Q: What does r²SCAN with HSE06 band edges give for Na_Zn in Ga1 In1 O4 Zn1 [#160] (best-case growth conditions for incorporation, μ_Na = -2.34 eV and μ_Zn = -2.18 eV with the elemental standard states as zero) (remark: not checked against measurements)?
A: The formation energy E_f of the defect with charge +1 for a Fermi level at the top of the valence band is 2.60 eV, the formation energy E_f of the defect with charge -1 for a Fermi level at the top of the valence band is 3.27 eV and the midgap formation energy is 1.75 eV.

Q: What does HSE give for an O vacancy near the interface of monoclinic HfO2 with its (001) face on amorphous SiO2 (at a depth of 6.2 Å in amorphous SiO2 from interface 1, 2-fold coordinated by Si) (remark: one site in one model; a metastable level; this method missed its lab check)?
A: The thermodynamic transition level ε(+1/0) referenced to the valence band maximum of monoclinic HfO2 is 1.14 eV, the depth of the +1/0 charge transition level (CTL) below the CB edge of monoclinic HfO2 is 4.54 eV, the thermodynamic transition level ε(+1/0) relative to the valence band maximum of amorphous SiO2 is 1.70 eV and the separation between the amorphous SiO2 conduction-band edge and the +1/0 trap level, E_C − E_t is 5.78 eV.

Q: What does ωB97M-V//r²SCAN+rVV10 give for the reaction OH* + CF3COOH → O2CCF3* + H2O (surface group's replacement) on OH-terminated amorphous SiO2 (4.1 OH/nm²) (1.45 nm² supercell) (remark: not checked against measurements; one patch of a glass that a learned potential made)?
A: The forward reaction barrier from the adsorbed state is 1.19 eV, the apparent activation energy (TS relative to the separated reactants) is 0.20 eV and the backward barrier from the adsorbed products is 0.65 eV.

Task: estimate the transition-state theory on optB88-vdW//r²SCAN+rVV10 result for the reaction HfCp(NMe2)3 → Hf(C5H5)(NMe2)2* + NMe2* (HfCp(NMe2)3 = (cyclopentadienyl)tris(dimethylamido)hafnium) at a full inhibitor layer of benzotriazole (bound by benzotriazole → C6H4N3* + ½ H2; 4.7 per nm²) on bare copper(111) (1.48 nm² surface unit cell, gas-phase pressure of 10 Pa) (remark: not checked against measurements; a surface atom is drawn up, over an unknown barrier; from a constrained structure, not a true saddle; the final products' energy is unknown; with estimated vibrations).
Answer: log10 of the net rate per site in s⁻¹ at 150 °C, for this reaction in the absence of competing ones -37.7, log10 of the net rate per site in s⁻¹ at 250 °C, for this reaction in the absence of competing ones -31.6 and log10 of the net rate per site in s⁻¹ at 350 °C, for this reaction in the absence of competing ones -27.4

Task: estimate the r²SCAN on r²SCAN+rVV10 geometries result for a free-standing (011) slab of polar orthorhombic (Pca21) ZrO2 with 8 cation layers (polar axis along c, under +1.5% biaxial strain, 1 OH⁻ adsorbed on the positive surface and 1 H⁺ on the negative surface per 39 Å² cell) (remark: not checked against measurements; sensitive to the arrangement of H).
Answer: vacuum level (VL) offset of the +P face with respect to the −P face 1.41 eV

Q: What does ωB97M(2)//PBE0-D3(BJ) give for the gas-phase reaction TaMe5 + NH3 → TaMe4(NH2) + CH4 (remark: not checked against measurements; the barrier from the reactants' complex may be much higher)?
A: The apparent enthalpy barrier of the single step at 298 K, relative to infinitely separated reactants is 32.8 kJ/mol.

Q: What does rev-vdW-DF2 give for MoO2I on Mo(110) (remark: a bond is so stretched that an adsorbate may be little more than its pieces; some starts fell apart, so it may be short-lived)?
A: The shortest bond from adsorbate Mo to surface Mo is 2.42 Å, the d_min(I–Mo), adsorbate I to surface Mo is 2.83 Å, the d_min(O–Mo), adsorbate O to surface Mo is 2.11 Å and the longest Mo-O bond length in the adsorbate is 2.18 Å.

Task: estimate the ωB97M-V//ωB97X-D3(BJ) result for gaseous MnS (name: manganese monosulfide) (remark: a ground state's spin is unsure).
Answer: Mn 4s component of the MO hosting the attached electron after geometry relaxation of the anion 39 %, S 3p component of the MO hosting the attached electron after geometry relaxation of the anion 33 %, added-electron orbital character not attributable to occupied free-atom shells (geometry-optimized anion) 23 % and excess-electron orbital RMS radius (optimised anion) 2.4 Å

Q: What does r²SCAN give for Al3 Nb1 [#139]?
A: The enthalpy of formation is -0.48 eV atom⁻¹.

Task: estimate the RPBE//rev-vdW-DF2 result for the reaction Pt(cyclo[CCHCHCHCH])(CH3)3* → Pt(CH3)3* + cyclo[CCHCHCHCH]* on Si-terminated PtSi(011) (axes b < a < c).
Answer: forward barrier E_a,fwd, referenced to the adsorbed reactant 0.71 eV

Q: What does r²SCAN with spin–orbit coupling give for As2 Pt2 Sr1 [#14] (r2SCAN-relaxed structure, b < c < a)?
A: The resistivity × mean free path (constant MFP, based on direction-averaged conductivity) is 25.2 ×10⁻¹⁶ Ω m².

Task: estimate the PBEsol + Boltzmann transport with a constant mean free path result for Hg1 Y1 [#221] (r2SCAN-optimized geometry) (remark: the same calculation in r2SCAN missed its lab check; the mean Hall coefficient's sign depends on the scattering that is assumed).
Answer: weak-field ordinary Hall coefficient at 295 K 0.784 ×10⁻¹⁰ m³/C